Simulation summary

CoAgF4 in Cmmm by r²SCAN+U shifted to the HSE06 gap → calculated energy difference ΔE (absorption onset minus band gap) 0.11 eV, direct absorption onset at α = 10 μm⁻¹ 2.32 eV, 589 nm absorption coefficient due to k-conserving transitions 0.00 per μm, theoretical maximum power conversion efficiency of a 0.5 μm thick solar cell from direct absorption 16.7 %
Ga9Pd2Ba3 in Immm by r2SCAN → barium 5p occupation number per atom 5.9, Ba 5p-band center vs. EF (occupied states) -13.85 eV, palladium 4d occupation number per atom 9.3, Pd 4d-band center vs. EF (occupied states) -3.44 eV, gallium 4s occupation number per atom 1.2, Ga 4s-band center vs. EF (occupied states) -6.21 eV
ScI2 in P63mc by r²SCAN+rVV10 → ρλ along the worst axis 395 ×10⁻¹⁶ Ω m², spin polarisation of the current 18 %
HfNi2Sb in P6_3/mmc by r2SCAN → mean imaginary part of the interband dielectric function from 800 to 2500 nm 20